Computed values

zinc-blende GaAs (F-43m), H on As's site, charge +2, H relaxed off the site; r²SCAN + T-matrix (remark: not checked against measurements; the defect's scattering is probably a little low; a charged defect's resonance can depend on the cell's size; rough, as an atom is too loosely held to be harmonic); frequency of the lowest phonon-scattering resonance, sharp or broad, determined from scattering phase shifts: 3.5 THz